Calculated properties

| crystal | system | method | remark | result |
|---|---|---|---|---|
| the gas-phase dissociation MoOS2 → MoOS + S | - | B2GP-PLYP-D3(BJ)//ωB97X-D3(BJ) | not checked against measurements | BDE(0 K) 4.58 eV |
| wz-Ga0.75Sc0.25N with a cation-site B concentration of 8.33% | fully relaxed, single Ga32Sc12B4N48 SQS | HSE06 on r²SCAN+rVV10 geometries | this method missed its lab check | calculated energy gap (counting any defect levels) 3.12 eV |
| diamond cubic silicon | complex of an Au substitutional and an Al substitutional (AuSi–AlSi), total magnetic moment 2 μB for q = 0 and 1 μB for q = -1 | HISS | the spin is unsure; from an extrapolated curve; such barriers missed their lab check, and real ones can be far lower | classical electron capture barrier at charge 0 from the configuration coordinate diagram 0.44 eV; classical thermal barrier for hole capture from the 1D configuration-coordinate model, starting charge state -1 0.73 eV |
| reaction Ir(C2H4)(Cp)* → Ir(Cp)* + C2H4* on Al/Ir-terminated IrAl(110) | - | harmonic transition-state theory on optB88-vdW//rev-vdW-DF2 | the same calculation in rev-vdW-DF2 missed its lab check on barriers | log10 of the rate constant of the forward reaction in s⁻¹ at 200 °C 2.1; log10 of the rate constant of the forward reaction in s⁻¹ at 300 °C 4.3; log10 of the rate constant of the forward reaction in s⁻¹ at 400 °C 5.8; base-10 logarithm of the per-site reverse rate constant in s⁻¹ at 300 °C and unit coverages -1.3 |
| isolated Cu adatom on 2 ML of pseudomorphic Cu on Co(0001) | - | RPBE | the added element's arrangement is assumed | d(ad–Cu), shortest, most stable site 2.43 angstrom; adatom z coordinate at its ground-state site, with the clean surface's topmost atom at z = 0 1.92 angstrom; Bader charge in the ground-state adsorption site 0.05 e; adatom local spin magnetic moment, magnitude, by Hirshfeld analysis at the energetically most favourable site 0.02 μB; hcp-hollow energy minus fcc-hollow energy 0.004 eV |
| aqueous-phase attack of the HF2⁻ ion that cleaves the Si–N bond of Si(NHSiH3)(NH2)2-NHSiH3 (a cluster representing silicon nitride) | explicit solvation by 3 further H2O, 1 mol dm⁻³ etchant, by an associative mechanism | ωB97M-V/SMD//B3LYP-D4 | this method missed its lab check | ΔG of adduct intermediate IM4 with respect to the separate reactants at 25 °C 10.9 kJ mol⁻¹; ΔG of the fifth intermediate (adduct) vs. separated reactants at 25 °C 10.5 kJ mol⁻¹; G_rel of the 4th TS (Si–N bond-breaking step, 25 °C, separated reactants as reference) 13.2 kJ mol⁻¹; free energy of the product complex with respect to the isolated reactants at 25 °C -34.1 kJ mol⁻¹ |
| a free-standing (001) film of 8 cation layers cut from monoclinic (P21/c) HfO2 | with 2 × (O replaced by 2 F) on each face per 26 Å² cell | one-shot HSE06 on r²SCAN+rVV10 orbitals and geometries | not checked against measurements; the k-mesh can miss a band edge | electron affinity measured from the bulk EC to the mean of the two surface vacuum levels 4.46 eV |
| amorphous In-Ga oxide (In:Ga = 3:1) | In atom (bonded to 5 O; 2.81 Å from the defect) at interstitial H (charge +1; as a hydroxyl; nearest metals In at 2.5 Å, In at 2.6 Å, In at 2.8 Å, In at 2.9 Å and In at 2.9 Å) | DFT (r2SCAN) | not checked against measurements; a learned potential made the glass; without the cell's charged background, about 0.2 eV higher per unit of positive charge; with the core hole its sign may differ | initial-state In 1s core-level binding energy shift relative to the In average in the defect-free film 0.09 eV; initial-state chemical shift of the In 1s XPS binding energy from the same atom's defect-free value 0.04 eV |